Simulation summary

r2SCAN meta-GGA predicts that Zr4CoAl (I422) has a plasma frequency of 2.47 eV, a rms Fermi velocity of 2.30 ×10⁵ m/s, a resistivity times mean free path of 20.6 ×10⁻¹⁶ Ω m², a lowest plasma frequency of 2.04 eV, a highest plasma frequency of 3.15 eV and a resistivity times mean free path along best axis of 13.3 ×10⁻¹⁶ Ω m². r2SCAN meta-GGA predicts that Ti5Ga2As (Amm2) has a plasma frequency of 1.98 eV, a rms Fermi velocity of 1.97 ×10⁵ m/s, a resistivity times mean free path of 27.8 ×10⁻¹⁶ Ω m², a lowest plasma frequency of 1.31 eV, a highest plasma frequency of 2.67 eV and a resistivity times mean free path along best axis of 18.1 ×10⁻¹⁶ Ω m². r2SCAN meta-GGA gives Ni2RhZn6 (P-3m1) a plasma frequency of 5.29 eV, a rms Fermi velocity of 5.18 ×10⁵ m/s, a resistivity times mean free path of 10.6 ×10⁻¹⁶ Ω m², a lowest plasma frequency of 4.40 eV, a highest plasma frequency of 5.68 eV and a resistivity times mean free path along best axis of 9.34 ×10⁻¹⁶ Ω m². r2SCAN meta-GGA predicts that MgRh2Cu (P4/mmm) has a plasma frequency of 5.87 eV, a rms Fermi velocity of 5.10 ×10⁵ m/s, a resistivity times mean free path of 8.10 ×10⁻¹⁶ Ω m², a lowest plasma frequency of 5.81 eV, a highest plasma frequency of 5.99 eV and a resistivity times mean free path along best axis of 7.65 ×10⁻¹⁶ Ω m². r2SCAN meta-GGA gives Ag6Zn3Al (P2_1/m) a plasma frequency of 7.17 eV, a rms Fermi velocity of 11.3 ×10⁵ m/s, a resistivity times mean free path of 11.4 ×10⁻¹⁶ Ω m², a lowest plasma frequency of 6.02 eV, a highest plasma frequency of 8.35 eV and a resistivity times mean free path along best axis of 8.65 ×10⁻¹⁶ Ω m². r2SCAN meta-GGA gives Li3Pu3SnS8 (R-3m) a plasma frequency of 0.74 eV, a rms Fermi velocity of 1.38 ×10⁵ m/s, a resistivity times mean free path of 245 ×10⁻¹⁶ Ω m², a lowest plasma frequency of 0.37 eV, a highest plasma frequency of 0.87 eV and a resistivity times mean free path along best axis of 184 ×10⁻¹⁶ Ω m². r2SCAN meta-GGA predicts that LaYPtZn (Amm2) has a plasma frequency of 3.55 eV, a rms Fermi velocity of 3.70 ×10⁵ m/s, a resistivity times mean free path of 15.7 ×10⁻¹⁶ Ω m², a lowest plasma frequency of 2.90 eV, a highest plasma frequency of 4.31 eV and a resistivity times mean free path along best axis of 11.2 ×10⁻¹⁶ Ω m². r2SCAN meta-GGA gives HfNbGaC (P-3m1) a plasma frequency of 3.00 eV, a rms Fermi velocity of 4.35 ×10⁵ m/s, a resistivity times mean free path of 25.6 ×10⁻¹⁶ Ω m², a lowest plasma frequency of 2.97 eV, a highest plasma frequency of 3.02 eV and a resistivity times mean free path along best axis of 25.3 ×10⁻¹⁶ Ω m².